First-principles data

1. MgCd2Te3 (space group Cmc21), (110) surface, 4.5 Å film: GAM (remark: doubtful: it includes the strain energy of another functional's geometry) E_surf 0.17 J m⁻²
2. PdNb2Te5Se (space group Cm): HISS calculated band gap E_g 0.00 eV
3. Ba2CN2BrI (space group Cm), neutral N antisite on the Br site, 28-atom supercell: TASK (remark: doubtful: differences from other cells or methods may come from unequal k-meshes, smearings or other settings) maximum atom-resolved spin moment 1.276 μ_B
4. intermetallic Pd13Pt2Au18 (space group P1), dopants close together: PBEsol shortest Pt–Pt distance 2.706 Å
5. zirconium cobalt germanide (ZrCoGe) (space group Pnma), (0 1 0) facet, t_film = 7.8 Å: r2SCAN E_surf 2.28 J m⁻²
6. lithium thallium zinc selenide (LiTlZnSe2) (space group C2/m), (0 1 0) facet, t_film = 8.3 Å: LDA electron affinity 3.28 eV
7. Nb4ZnSnC2 (space group P-6m2), (11-20) surface, 4.8 Å film: r²SCAN+D3(BJ) workfunction 3.93 eV
8. intermetallic YSc2Zn (space group P4mm), neutral interstitial H atom, vs. pure elements, 32 atoms/cell: BEEF-vdW (remark: doubtful: it includes the strain energy of another functional's geometry) ΔE_f -0.92 eV